Simulation summary

At the HSE06 level, the (010) surface plane of Rb2LiVS4 (Fddd) (slab thickness = 6.5 Å) shows an electron affinity (EA) of 2.77 eV.
At the HSE03+SOC level, the (10-11) surface of YScO3 (R-3) (9.1 Å film) shows an electron affinity (EA) of 1.31 eV.
According to PBEsol, the (110) surface of Cd2OSe (Cmc21) (7.2 Å film) (remark: doubtful: the cells may differ in a second way, such as a distortion that only some of them made, so their differences needn't come from the stated change) has an electron affinity (EA) of 4.63 eV.
According to PBEsol, the (010) surface of HgZn3Te4 (Cm) (10.9 Å film) has an electron affinity (EA) of 3.83 eV.
According to sX-LDA, a 2D form of W2Se3Te (P2/m) (2-layer) has an electron affinity (EA) of 3.69 eV.
According to HSE06, the (110) surface of Rb2CuCl2Br2 (Cmce) (9.8 Å film) has an electron affinity (EA) of 5.12 eV.
At the HSE06 level, the (100) surface plane of In2GaPSb2 (I-4m2) (slab thickness = 8.7 Å) shows an electron affinity (EA) of 3.79 eV.
At the PBEsol level, the (100) surface plane of Fr2RbNbTe4 (I-42m) (slab thickness = 9.2 Å) (remark: doubtful: the cells may differ in a second way, such as a distortion that only some of them made, so their differences needn't come from the stated change) shows an electron affinity (EA) of 3.61 eV.
At the rVV10 level, a 2D form of ZrSn2PtSe8 (C2) (2-layer) shows an electron affinity (EA) of 5.24 eV.
At the MS1 level, the (100) surface plane of TaSi2C3 (I-4m2) (slab thickness = 6.3 Å) shows an electron affinity (EA) of 3.92 eV.
According to HISS, the (010) surface plane of Ag2HgSnS3Te (Cm) (slab thickness = 8.2 Å) has an electron affinity (EA) of 4.34 eV.
According to HSEsol, the (11-20) surface plane of CsAcS2 (R-3m) (slab thickness = 6.6 Å) has an electron affinity (EA) of 1.73 eV.
According to PBEsol, the (11-20) surface plane of RbAmO2F2 (R-3m) (slab thickness = 6.3 Å) has an electron affinity (EA) of 3.59 eV.
At the HSE06+D3 level, a 2D form of silicon monotelluride (C2) (2-layer) shows an electron affinity (EA) of 3.48 eV.
According to EV93, a neutral Sn monovacancy (next to 5 S and 1 Se) in a sheet of Sn2PtS5Se (periodic cell with 27 atoms) (remark: doubtful) has an electron affinity (EA) of 5.08 eV.
At the HSE06 level, a (001) slab of NdTeCl (ca. 8 Å thick) (remark: doubtful: this k-mesh is coarse for a metal) shows an electron affinity (EA) of 4.62 eV.
According to r2SCAN+rVV10, the (100) surface plane of Cd3Zn2S3Se2 (Imm2) (slab thickness = 4.0 Å) has an electron affinity (EA) of 3.55 eV.
According to HSE06, the (0001) surface of Rb2HfCl6 (R-3) (11.6 Å film) has an electron affinity (EA) of 2.29 eV.
According to PBEsol, the (010) surface plane of NaTmS2O8 (P2_1/m) (slab thickness = 3.4 Å) has an electron affinity (EA) of 6.73 eV.
At the PBEsol level, the (010) surface plane of Ga2AlPAs2 (Imm2) (slab thickness = 5.9 Å) shows an electron affinity (EA) of 5.13 eV.
According to HISS, the (001) surface of Fr2HgF2Cl2 (I4/mmm) (8.0 Å film) has an electron affinity (EA) of 2.21 eV.
At the HSE06 level, the (001) surface plane of K2TlCl3 (Immm) (slab thickness = 6.7 Å) shows an electron affinity (EA) of 1.10 eV.
According to r2SCAN, a 2D form of SnP2O6F2 (P-3) (2-layer) has an electron affinity (EA) of 3.43 eV.
At the sX-LDA level, a sheet of CaBi2O4 (R-3m) (2 layers) shows an electron affinity (EA) of 2.13 eV.
At the MS2 level, the (100) surface plane of silver antimony sulfide (P4mm) (slab thickness = 11.0 Å) shows an electron affinity (EA) of 4.02 eV.
According to r2SCAN, the (100) surface plane of BeZn2Te3 (Imm2) (slab thickness = 6.3 Å) has an electron affinity (EA) of 3.68 eV.
At the PBEsol level, the (010) surface of Mn2ZrWO8 (Cmmm) (7.0 Å film) (remark: not the ground state) shows an electron affinity (EA) of 5.46 eV.
According to HISS, the (010) surface plane of Ta3O7F (Cmmm) (slab thickness = 16.0 Å) has an electron affinity (EA) of 2.59 eV.
According to MS-PBEl, the (010) surface plane of MgCdHgS3 (Imm2) (slab thickness = 6.2 Å) has an electron affinity (EA) of 3.81 eV.
At the HSE06 level, the (11-20) surface plane of HgZn2S3 (R3m) (slab thickness = 5.8 Å) shows an electron affinity (EA) of 3.68 eV.
According to MS1, the (110) surface of CsO (Cmce) (10.6 Å film) has an electron affinity (EA) of 0.61 eV.
According to PBEsol, the (100) surface plane of Sr2OPo (P4/nmm) (slab thickness = 9.6 Å) has an electron affinity (EA) of 2.29 eV.